First-principles data

| Compound | System | Theory | Remark | Zn 1s binding energy shift in the initial-state approximation, relative to the Zn mean in the pristine film [eV] | Initial-state chemical shift of the Zn 1s XPS binding energy from the same atom's defect-free value [eV] |
|---|---|---|---|---|---|
| non-crystalline InGaZnO₄ formed by cooling at 3 kelvin per picosecond | Zn atom (bonded to 4 O; 3.34 Å from the defect) at an O vacancy holding two H (charge 0; as two H on metals; the missing O was bonded to 3 In and 1 Zn; nearest metals Zn at 1.9 Å, In at 2.2 Å, In at 2.2 Å, In at 2.3 Å and Ga at 3.1 Å) | r2SCAN | not checked against measurements; a learned potential made the glass; with the core hole its sign may differ | 0.18 | 0.00 |